First-principles data

DFT (PBE) predicts that SrY₂B₂O₇ in R32 has a hole eff. mass (directional harmonic avg.) of 3.738 m0.